Simulation summary

layered hexagonal (held flat) GaN with B on 8.33% of the cation sites (clamped to the wurtzite phase's (0001) plane at -1% biaxial strain, one quasi-random Ga44B4N48 cell) was studied in DFT-r2SCAN (remark: not checked against measurements), where its total energy difference with respect to the wurtzite-phase film equals 502.0 meV per formula unit.
Within PBE0-D3(BJ)//ωB97X-D3(BJ), the gas-phase dissociative electron attachment e⁻ + Si(iBu)F2 → Si(iBu)F + F⁻ (remark: not checked against measurements) is found to have a minimum energy thermochemically required for the reaction at 0 K of 1.99 eV.
Within CCSD(T)//ωB97X-D3(BJ), the gas-phase dissociative electron attachment e⁻ + Bi(OMe) → Bi + OCH3⁻ (remark: not checked against measurements) is found to have a minimum energy thermochemically required for the reaction at 0 K of 0.60 eV.
the gas-phase reaction Cu(NMe2) → CuH + MeN=CH2 was studied in ωB97M(2)//PBE0-D3(BJ) (remark: not checked against measurements), where its reaction enthalpy ΔH<sub>r</sub> at T = 298 K equals 69.7 kJ/mol.
Within B2GP-PLYP-D3(BJ)//ωB97X-D3(BJ), gaseous MoCp(OMe)2⁻ (triplet, anion of: (cyclopentadienyl)dimethoxomolybdenum) is found to have an E(singlet) − E(triplet) of 0.05 eV.
the aqueous cleavage of the Si-Si bond of SiH2(OH)-SiH2BH3⁻ (a cluster model of boron-doped silicon) by OH⁻ (extra explicit waters: 3, etchant: 1 M, mechanism: associative) was studied in ωB97M-V/SMD//B3LYP-D4 (remark: this method missed its lab check; continuum solvation is poor at so high a charge), where its product-complex free energy at 25 °C, referenced to the free reactants equals -110.5 kJ/mol.
an Ge atom dissolved interstitially in amorphous Ru<sub>50</sub>Ta<sub>50</sub> (largest interstitial voids as initial sites, relaxed, arithmetic mean over sites) was studied in RPBE on r2SCAN geometries (remark: the same calculation in r2SCAN missed its lab check; a learned potential made the glass; single hops understate the barrier to diffusion), where its lowest hopping barrier (single jump) equals 1.20 eV.
A Ge atom (bonded to 2 Si at 2.39 to 2.46 Å and 1 Ge at 2.53 Å; 0.0 Å from the defect's centre; 0.3 Å into the Si0.5Ge0.5 from the interface) at a Ge dangling bond (backed by two Si and one Ge) (charge -1; 0.3 Å into the Si0.5Ge0.5 from the interface) in a stack of SiO2 on relaxed Si0.5Ge0.5(001) was studied in DFT-HSE06 (remark: one small model of the interface; the alloy is an ordered stand-in), where its net charge on Ge from ground-state IAO population analysis equals -0.30 e.
Within ωB97X-D3(BJ), gaseous AlCl(NEtMe)⁻ (singlet, anion of: chloro(ethylmethylamido)aluminium) is found to have a net Hirshfeld charge on the Al atom of -0.14 e, a net Hirshfeld charge on the Cl atom of -0.41 e and a net charge on the NEtMe moiety from Hirshfeld population analysis of -0.45 e.
Interstitial Mo in tetragonal HfO<sub>2</sub> [P4<sub>2</sub>/nmc, No. 137] was studied in r2SCAN with HSE06 band edges (remark: a lower state may be missing; less sure for a partly filled d or f shell; a charge may not be stable; the host's gap may be too narrow), where its transition level ε(+1/+2) measured from the VBM equals 4.39 eV, its transition level ε(+1/+2) measured down from the CBM equals 1.98 eV, its transition level ε(0/+1) measured from the VBM equals 4.61 eV and its transition level ε(0/+1) measured down from the CBM equals 1.76 eV.
Within r2SCAN with a full core hole, an O atom (neighbours Zn at 1.97 Å (which has 4 O), In at 2.03 Å (4 O), In at 2.15 Å (6 O)) in reduced-density amorphous InGaZnO<sub>4</sub> (ρ = 4.75 g cm⁻³) (defect-free quenched configuration #3, spectral broadening 1 eV, measured ZnO peak used as the energy calibration standard) (remark: such values missed their lab check; a learned potential made the glass) is found to have an O K-edge XANES onset energy at σ = 0.25 Mb of 530.63 eV, an O K-edge XAS intensity-weighted average energy (IWAE, 528–548 eV) of 538.04 eV, an O K-edge XAS peak position (1st of 3 peaks) of 533.0 eV, a photon energy of O K-edge absorption peak 2 of 3 of 534.9 eV and an O K-edge XAS peak energy E<sub>peak</sub> (3rd of 3) of 542.7 eV.
B-doped layered hexagonal GaN (4.17% of cation sites, layers held flat) (epitaxially strained to the (0001) plane of the wurtzite phase at -2% biaxial strain, single Ga<sub>46</sub>B<sub>2</sub>N<sub>48</sub> SQS) was studied in DFT-PBEsol (remark: not checked against measurements), where its lattice constant a equals 3.093 Å and its lattice constant c equals 5.610 Å.
Within PBEsol (partly with r2SCAN force constants) + T-matrix and Boltzmann transport, Mo on Si's site in 3C-SiC [F-43m] (charge +2, no free-carrier scattering, 1e20 defects/cm³, 300 K, relaxation-time approximation) (remark: the same calculation in r2SCAN missed its lab check on dopants that give free carriers; the defect's scattering is probably a little low; may not be converged in the phonon mesh; from a small supercell, whose images affect the defect strongly) is found to have a 50% accumulation frequency of the lattice thermal conductivity of 2.1 THz and a phonon mean-free-path threshold below which 50% of heat conduction occurs of 1500 nm.
Within a collision-limit estimate on r2SCAN-D4//PBE0-D3(BJ), the gas-phase reaction Bi(NHMe)3 → Bi(NHMe)2 + NHMe (remark: not checked against measurements) is found to have a maximum possible log10 k∞ at 200 °C, k∞ in s⁻¹ of -2.4, a maximum possible log10 k∞ at 300 °C, k∞ in s⁻¹ of 1.3 and a maximum possible log10 k∞ at 400 °C, k∞ in s⁻¹ of 4.0.
Within RPBE, an isolated Au adatom on Cu(111) (non-reacted adsorption configuration) (remark: the same calculation in r2SCAN+rVV10 missed its lab check) is found to have an adatom adsorption energy vs. free atom, sign chosen so that positive means bound of 2.45 eV.
Within r2SCAN+rVV10, a neutral S atom on Si's site in (110) face of silicon capped with hydrogen atoms (surface cell area 1.25 nm²) (remark: includes a rearrangement of the surface) is found to have a mean S–host bond length with S in the top atomic layer of 2.30 Å.
Within transition-state theory on optB88-vdW//r2SCAN+rVV10, MoCl5 adsorbed on H-covered Ru(0001) (1 ML, fcc sites) (1.01 nm² surface unit cell, gas-phase pressure of 10 Pa) (remark: not checked against measurements; another reaction may be faster; crowded by its periodic images; the adsorbed molecule is an ion) is found to have a log₁₀ of the equilibrium fractional surface coverage of the undissociated molecule at 250 °C, reactions excluded of -6.1.
the ion-pair channel e⁻ + CF<sub>3</sub>CH<sub>2</sub>OH(g) → CF<sub>3</sub>CH<sub>2</sub>⁺(g, rearranged) + OH⁻(g) + e⁻ (parent molecule: 2,2,2-trifluoroethanol) was studied in PBE0-D3(BJ)//ωB97X-D3(BJ) (remark: not checked against measurements), where its minimum energy thermochemically required for the reaction at 0 K equals 11.28 eV.
Within r2SCAN with a full core hole, an O atom (neighbours Zn at 1.89 Å (which has 3 O), Zn at 2.05 Å (5 O), Zn at 2.06 Å (4 O), Zn at 2.15 Å (4 O); 2.86 Å from the defect) at an O vacancy (charge 0; the missing O was bonded to 4 Zn; nearest metals Zn at 1.7 Å, Zn at 1.8 Å, Zn at 2.0 Å, Zn at 2.1 Å and Zn at 2.8 Å) in amorphous indium gallium zinc oxide with an atomic ratio of In:Ga:Zn = 1:1:4 (remark: such values missed their lab check; a learned potential made the glass) is found to have an O K-edge onset energy relative to that of the same atom in the defect-free cell of -0.25 eV and a change in oxygen K-edge X-ray absorption centroid energy from that of the same atom without the defect of -0.12 eV.
Interstitial O paired with a substitutional Zn impurity in Si (charge -1, spin 1/2, about Cs symmetry, nucleus: Si with 4 Si at 2.36 to 2.37 Å, 3.87 Å from the atom with the most spin, mean of 2 alike) was studied in PBEsol on HSE06 geometries (remark: the isotropic part lacks core polarization), where its isotropic hyperfine constant a(²⁹Si) equals -19.2 MHz and its ²⁹Si dipolar hyperfine coupling T (A∥ = a<sub>iso</sub> + 2T) equals -3.35 MHz.
Within PBE0-D3(BJ)//ωB97X-D3(BJ), the SiCl<sub>3</sub>(CH<sub>2</sub>CH<sub>2</sub>CH<sub>3</sub>)···Si(OOH)(OSiH<sub>3</sub>)<sub>3</sub> pre-reactive complex leading to Si(OSiH<sub>3</sub>)<sub>3</sub>(OOSiCl<sub>2</sub>(CH<sub>2</sub>CH<sub>2</sub>CH<sub>3</sub>)) + HCl in the gas phase (singlet; second reactant: a molecular model of a hydroperoxide; surface modeled: silica) (remark: not checked against measurements) is found to have an enthalpy relative to the separated reactants at 298 K of -26.5 kJ/mol.
Within scalar-relativistic ωB97M-V, the O–I pair (neutral atoms, isolated) (lowest-energy electronic solution found, head-on encounter, energy as E<sub>CM</sub>) (remark: not checked against measurements) is found to have a r<sub>min</sub> at 1 eV of 1.506 Å, a r<sub>min</sub> at 3 eV of 1.445 Å, a r<sub>min</sub> at 10 eV of 1.321 Å, a r<sub>min</sub> at 30 eV of 1.156 Å, a r<sub>min</sub> at 100 eV of 0.932 Å and a r<sub>min</sub> at 300 eV of 0.695 Å.
the first intermediate in the aqueous cleavage of the Si-O bond of Si(OH)3-OGa(OH)2(H2O) (a cluster model of a silicate of Ga) by HF with H3O⁺ (3 further explicit waters, etchant at 1 mol/L, its parts already together, associative path; at this point: adduct) was studied in B3LYP-D4/C-PCM, where its length of the Si–O bond to the leaving group equals 1.647 Å, its length of the new Si-F bond equals 1.784 Å and its angle between the newly formed bond and the leaving-group bond equals 90 degrees.
gaseous CCl2I (name: dichloroiodomethyl radical) was studied in PBE0-D3(BJ)//ωB97X-D3(BJ), where its adiabatic ionisation energy equals 7.83 eV.